{"compound": "Sc5Nb2O12", "space_group": "C2/m, No. 12", "system": "-0.5% biaxial strain in the (100) plane", "method": "DFT-r2SCAN", "lattice constant a [Å]": 11.69, "b [Å]": 5.593, "c [Å]": 7.002, "calculated density [g/cm3]": 4.578, "mean nearest-neighbour (NN) spacing [Å]": 2.042, "minimum distance from Sc to its nearest neighbors [Å]": 2.058}
{"compound": "PdAg", "space_group": "Pmma, No. 51", "method": "DFT-PBEsol", "lattice constant a [Å]": 4.607, "b [Å]": 2.785, "c [Å]": 4.848, "calculated density [g/cm3]": 11.44, "mean nearest-neighbour (NN) spacing [Å]": 2.780}
{"compound": "AlB2N2P", "space_group": "I-4m2, No. 119", "system": "+1.5% uniaxial strain along [110]", "method": "DFT-r2SCAN", "lattice constant a [Å]": 2.997, "c [Å]": 12.59, "calculated density [g/cm3]": 3.160, "mean nearest-neighbour (NN) spacing [Å]": 1.780, "minimum distance from B to its nearest neighbors [Å]": 1.727, "largest B–ligand distance in the first coordination shell [Å]": 1.909}
{"compound": "AgBiF4", "space_group": "I41/amd, No. 141", "system": "+0.8% biaxial strain in the (001) plane", "method": "DFT-HSE06", "lattice constant a [Å]": 5.814, "c [Å]": 11.10, "calculated density [g/cm3]": 6.953, "mean nearest-neighbour (NN) spacing [Å]": 2.418, "minimum distance from F to its nearest neighbors [Å]": 2.386, "largest F–ligand distance in the first coordination shell [Å]": 2.907}
{"compound": "CdSiN2", "space_group": "I-42d, No. 122", "system": "-1.5% biaxial strain in the (001) plane", "method": "DFT-r2SCAN", "lattice constant a [Å]": 4.740, "c [Å]": 8.332, "calculated density [g/cm3]": 5.980, "mean nearest-neighbour (NN) spacing [Å]": 1.874, "minimum distance from N to its nearest neighbors [Å]": 1.743, "largest N–ligand distance in the first coordination shell [Å]": 1.743}
{"compound": "PbMn2O6", "space_group": "P-31m", "method": "DFT-r2SCAN", "remark": "not the ground state", "lattice constant a [Å]": 4.924, "c [Å]": 4.584, "calculated density [g/cm3]": 7.125, "mean nearest-neighbour (NN) spacing [Å]": 1.913}
{"compound": "SnSiGe2", "space_group": "Fmm2, No. 42", "system": "+3% biaxial strain in the (010) plane", "method": "DFT-r2SCAN", "lattice constant a [Å]": 4.256, "b [Å]": 9.657, "c [Å]": 10.60, "calculated density [g/cm3]": 4.455, "mean nearest-neighbour (NN) spacing [Å]": 2.489, "minimum distance from Si to its nearest neighbors [Å]": 2.447}
{"compound": "BeCdSeTe", "space_group": "Pmm2", "system": "+1% uniaxial strain along [001]", "method": "DFT-r2SCAN", "lattice constant a [Å]": 4.040, "b [Å]": 4.125, "c [Å]": 6.126, "calculated density [g/cm3]": 5.334, "mean nearest-neighbour (NN) spacing [Å]": 2.449, "minimum distance from Te to its nearest neighbors [Å]": 2.468}